Formula	System	Method	Mean bond length from Zr to ammonia [Å]	Mean bond length from Zr to hydroxide [Å]	Mean bond length from Zr to water [Å]	Number of hydrogen bonds donated to the outer waters	Number of hydrogen bonds accepted from the outer waters
[Zr(NH3)(OH)4(H2O)] (solvent: water)	singlet with an octahedral ligand arrangement	B3LYP-D4/C-PCM with 12 explicit outer waters	2.413	2.050	2.302	6	5